Computed values

Within r2SCAN+rVV10, orthorhombic PbO (100) on top of rhombohedral KLaTe2 (0001) is found to have a work of separation of 0.19 J/m², a shortest distance across of 3.47 Å and an interface dipole of 0.55 eV.
orthorhombic InOF (101) on top of orthorhombic Zn2SnO4 (100) [spinel (110)] was studied in r2SCAN+rVV10, where its work of separation equals 1.61 J/m², its shortest distance across equals 1.98 Å and its interface dipole equals 0.58 eV.
Within r2SCAN+rVV10, tetragonal Co2B (110) on top of hexagonal InN (0001)A (remark: this method failed a lab check: work of separation) is found to have a work of separation of 3.20 J/m².
Fm-3m NdTe(100) on Pbcn AlTaO4(001) was studied in r2SCAN+rVV10 (remark: this method failed a lab check: work of separation), where its work of separation equals 1.02 J/m².
Within r2SCAN+rVV10, I-42d ZnGeAs2(101) on I-42d CuAlSe2(101), fit 2 is found to have a work of separation of 0.71 J/m², a shortest distance across of 2.41 Å and an interface dipole of -0.51 eV.
Cd (0001) in contact with Si-terminated La2SiO5 (010) was studied in r2SCAN+rVV10 (remark: this method failed a lab check: a work of adhesion's change between two substrates), where its work of separation equals 0.52 J/m², its work of adhesion (at most twice the metal's surface energy) equals 0.52 J/m² and its contact angle equals 83 degrees.
Within r2SCAN+rVV10, monoclinic CaGa4O7 (20-1) on top of trigonal BaMg2P2 (0001) is found to have a work of separation of 1.80 J/m², a shortest distance across of 1.95 Å and an interface dipole of -0.20 eV.
hexagonal Pd2Si (0001) on top of body-centered tetragonal In (101) was studied in r2SCAN+rVV10, where its work of separation equals 2.03 J/m², its shortest distance across equals 2.67 Å and its contact potential equals 0.69 eV.
Co(0001) on HfSiO4(100) (zircon structure) was studied in r2SCAN+rVV10 (remark: this method failed a lab check: a work of adhesion's change between two substrates), where its work of separation equals 1.01 J/m², its work of adhesion (at most twice the metal's surface energy) equals 1.01 J/m² and its contact angle equals 127 degrees.
NiAs-type RhTe (10-10) on top of rhombohedral NaInSe2 (10-14) was studied in r2SCAN+rVV10 (remark: this method failed a lab check: work of separation), where its work of separation equals 0.35 J/m².
Within r2SCAN+rVV10, monoclinic Bi2Se3O10 (110) on top of rhombohedral SnSb2Te4 (0001) is found to have a work of separation of 0.18 J/m², a shortest distance across of 3.11 Å and an interface dipole of 0.20 eV.
In (101) in contact with MoN (10−10) was studied in r2SCAN+rVV10, where its work of separation equals 1.17 J/m², its work of adhesion (at most twice the metal's surface energy) equals 1.03 J/m², its contact angle equals 0 degrees and its spacing equals 2.12 Å.